CrRh5Ga4 [Pmmm] / DFT (r2SCAN) / EFG Vzz (Cr): 0.79 ×10²¹ V/m² / (Vxx − Vyy)/Vzz at the Cr site: 0.70 / size of the Cr NMR quadrupolar coupling CQ: 2.88 MHz / position of the highest-frequency peak in the chromium NQR spectrum: 1.55 MHz
YbRhSn [P-62m, hexagonal] / DFT (r2SCAN) / EFG Vzz (Sn): 1.45 ×10²¹ V/m² / (Vxx − Vyy)/Vzz at the Sn site: 0.42
Mg2Pd4Sn3 [C2/m] / DFT (r2SCAN) / EFG Vzz (Mg): 1.17 ×10²¹ V/m² / (Vxx − Vyy)/Vzz at the Mg site: 0.03 / size of the Mg NMR quadrupolar coupling CQ: 5.65 MHz / position of the highest-frequency peak in the magnesium NQR spectrum: 1.70 MHz
ScTaCoRu [P4mm] / DFT (r2SCAN) / EFG Vzz (Sc): -0.76 ×10²¹ V/m² / (Vxx − Vyy)/Vzz at the Sc site: 0.00 / size of the Sc NMR quadrupolar coupling CQ: 4.05 MHz / position of the highest-frequency peak in the scandium NQR spectrum: 0.868 MHz / EFG Vzz (Ta): 4.95 ×10²¹ V/m² / (Vxx − Vyy)/Vzz at the Ta site: 0.00
KLi(NH2)2 [Pnma, orthorhombic] / r²SCAN+rVV10 / EFG Vzz (K): -0.87 ×10²¹ V/m² / (Vxx − Vyy)/Vzz at the K site: 0.77 / size of the K NMR quadrupolar coupling CQ: 1.27 MHz / position of the highest-frequency peak in the potassium NQR spectrum: 0.694 MHz / EFG Vzz (Li): -0.049 ×10²¹ V/m² / (Vxx − Vyy)/Vzz at the Li site: 0.12
NdRhH6 [R-3m, rhombohedral] / DFT (r2SCAN) / EFG Vzz (Rh): -1.50 ×10²¹ V/m² / (Vxx − Vyy)/Vzz at the Rh site: 0.00 / EFG Vzz (H): 1.06 ×10²¹ V/m² / (Vxx − Vyy)/Vzz at the H site: 0.33 / size of the H NMR quadrupolar coupling CQ: 0.073 MHz / position of the highest-frequency peak in the hydrogen NQR spectrum: 0.061 MHz
struvite-type RbMgAsO4·6H2O / r²SCAN+rVV10 / EFG Vzz (Rb): -4.55 ×10²¹ V/m² / (Vxx − Vyy)/Vzz at the Rb site: 0.37 / size of the Rb NMR quadrupolar coupling CQ: 14.7 MHz / position of the highest-frequency peak in the rubidium NQR spectrum: 7.51 MHz / EFG Vzz (Mg): 0.71 ×10²¹ V/m² / (Vxx − Vyy)/Vzz at the Mg site: 0.29
TiZnAl [P-6m2] / DFT (r2SCAN) / EFG Vzz (Ti): -6.80 ×10²¹ V/m² / (Vxx − Vyy)/Vzz at the Ti site: 0.00 / size of the Ti NMR quadrupolar coupling CQ: 40.6 MHz / position of the highest-frequency peak in the titanium NQR spectrum: 8.71 MHz / EFG Vzz (Zn): 3.53 ×10²¹ V/m² / (Vxx − Vyy)/Vzz at the Zn site: 0.00
Ca2HfSnN4 [P2/m, monoclinic] / DFT (r2SCAN) / EFG Vzz (Hf): 10.8 ×10²¹ V/m² / (Vxx − Vyy)/Vzz at the Hf site: 0.55 / size of the Hf NMR quadrupolar coupling CQ: 878 MHz / position of the highest-frequency peak in the hafnium NQR spectrum: 182 MHz / EFG Vzz (Sn): 5.93 ×10²¹ V/m² / (Vxx − Vyy)/Vzz at the Sn site: 0.35
Ba3InAlSn2 [Imm2, orthorhombic] / DFT (r2SCAN) / EFG Vzz (In): -7.02 ×10²¹ V/m² / (Vxx − Vyy)/Vzz at the In site: 0.03 / size of the In NMR quadrupolar coupling CQ: 131 MHz / position of the highest-frequency peak in the indium NQR spectrum: 21.8 MHz / EFG Vzz (Al): -0.81 ×10²¹ V/m² / (Vxx − Vyy)/Vzz at the Al site: 0.16
Zr4Rh7Ge6 [Im-3m, cubic] / DFT (r2SCAN) / EFG Vzz (Zr): 16.5 ×10²¹ V/m² / (Vxx − Vyy)/Vzz at the Zr site: 0.00 / size of the Zr NMR quadrupolar coupling CQ: 70.1 MHz / position of the highest-frequency peak in the zirconium NQR spectrum: 21.0 MHz / EFG Vzz (Ge): 3.13 ×10²¹ V/m² / (Vxx − Vyy)/Vzz at the Ge site: 0.00
Sr2MgNi16 [R3m, rhombohedral] / DFT (r2SCAN) / EFG Vzz (Mg): 1.21 ×10²¹ V/m² / (Vxx − Vyy)/Vzz at the Mg site: 0.00 / size of the Mg NMR quadrupolar coupling CQ: 5.82 MHz / position of the highest-frequency peak in the magnesium NQR spectrum: 1.75 MHz
Mg4NiSb [Immm, orthorhombic] / DFT (r2SCAN) / EFG Vzz (Ni): 2.95 ×10²¹ V/m² / (Vxx − Vyy)/Vzz at the Ni site: 0.19 / size of the Ni NMR quadrupolar coupling CQ: 11.5 MHz / position of the highest-frequency peak in the nickel NQR spectrum: 5.81 MHz / EFG Vzz (Sb): 12.7 ×10²¹ V/m² / (Vxx − Vyy)/Vzz at the Sb site: 0.51
Pd8AuIn2 [C2/m, monoclinic] / DFT (r2SCAN) / EFG Vzz (In): -4.56 ×10²¹ V/m² / (Vxx − Vyy)/Vzz at the In site: 0.86 / size of the In NMR quadrupolar coupling CQ: 85.2 MHz / position of the highest-frequency peak in the indium NQR spectrum: 13.3 MHz
Fe6Zn2Ga [C2/m, monoclinic] / DFT (r2SCAN) / EFG Vzz (Zn): -2.15 ×10²¹ V/m² / (Vxx − Vyy)/Vzz at the Zn site: 0.51 / size of the Zn NMR quadrupolar coupling CQ: 6.33 MHz / position of the highest-frequency peak in the zinc NQR spectrum: 1.82 MHz / EFG Vzz (Ga): -4.10 ×10²¹ V/m² / (Vxx − Vyy)/Vzz at the Ga site: 0.14
Ra(NH3)2(BH4)2 [Pnc2, orthorhombic] / r²SCAN+rVV10 / EFG Vzz (N): -7.22 ×10²¹ V/m² / (Vxx − Vyy)/Vzz at the N site: 0.07 / size of the N NMR quadrupolar coupling CQ: 3.57 MHz / position of the highest-frequency peak in the nitrogen NQR spectrum: 2.73 MHz
KTl2VSe4 [I-42m, tetragonal] / r²SCAN+rVV10 / EFG Vzz (K): -2.04 ×10²¹ V/m² / (Vxx − Vyy)/Vzz at the K site: 0.00 / size of the K NMR quadrupolar coupling CQ: 2.98 MHz / position of the highest-frequency peak in the potassium NQR spectrum: 1.49 MHz / EFG Vzz (Tl): -13.3 ×10²¹ V/m² / (Vxx − Vyy)/Vzz at the Tl site: 0.26
LaMgH5 [Cmcm, orthorhombic] / DFT (r2SCAN) / EFG Vzz (La): -6.77 ×10²¹ V/m² / (Vxx − Vyy)/Vzz at the La site: 0.51 / size of the La NMR quadrupolar coupling CQ: 33.7 MHz / position of the highest-frequency peak in the lanthanum NQR spectrum: 7.03 MHz / EFG Vzz (Mg): 0.87 ×10²¹ V/m² / (Vxx − Vyy)/Vzz at the Mg site: 0.94
CaIn2Sb2 [R-3m, rhombohedral] / r²SCAN+rVV10 / EFG Vzz (Ca): 0.61 ×10²¹ V/m² / (Vxx − Vyy)/Vzz at the Ca site: 0.00 / size of the Ca NMR quadrupolar coupling CQ: 0.603 MHz / position of the highest-frequency peak in the calcium NQR spectrum: 0.129 MHz / EFG Vzz (In): -8.97 ×10²¹ V/m² / (Vxx − Vyy)/Vzz at the In site: 0.00
CuScSnS3 [P21/m, monoclinic] / DFT (r2SCAN) / EFG Vzz (Cu): 2.33 ×10²¹ V/m² / (Vxx − Vyy)/Vzz at the Cu site: 0.40 / size of the Cu NMR quadrupolar coupling CQ: 12.4 MHz / position of the highest-frequency peak in the copper NQR spectrum: 6.35 MHz / EFG Vzz (Sc): -1.68 ×10²¹ V/m² / (Vxx − Vyy)/Vzz at the Sc site: 0.47
Cs4MnCl6 [Cc, monoclinic] / r²SCAN+U+rVV10 / EFG Vzz (Mn): 0.74 ×10²¹ V/m² / (Vxx − Vyy)/Vzz at the Mn site: 0.84 / size of the Mn NMR quadrupolar coupling CQ: 5.93 MHz / position of the highest-frequency peak in the manganese NQR spectrum: 1.61 MHz
Na8As2Te [Immm, orthorhombic] / r²SCAN+rVV10 / EFG Vzz (As): -3.71 ×10²¹ V/m² / (Vxx − Vyy)/Vzz at the As site: 0.40 / size of the As NMR quadrupolar coupling CQ: 27.9 MHz / position of the highest-frequency peak in the arsenic NQR spectrum: 14.3 MHz / EFG Vzz (Te): 5.84 ×10²¹ V/m² / (Vxx − Vyy)/Vzz at the Te site: 0.05
BiRuO4 [Cmcm] / DFT (r2SCAN) / EFG Vzz (Bi): -27.1 ×10²¹ V/m² / (Vxx − Vyy)/Vzz at the Bi site: 0.06 / size of the Bi NMR quadrupolar coupling CQ: 276 MHz / position of the highest-frequency peak in the bismuth NQR spectrum: 46.1 MHz / EFG Vzz (Ru): 2.20 ×10²¹ V/m² / (Vxx − Vyy)/Vzz at the Ru site: 0.28
Sr4MgIn [C2/c] / DFT (r2SCAN) / EFG Vzz (In): 9.94 ×10²¹ V/m² / (Vxx − Vyy)/Vzz at the In site: 0.55 / size of the In NMR quadrupolar coupling CQ: 185 MHz / position of the highest-frequency peak in the indium NQR spectrum: 30.1 MHz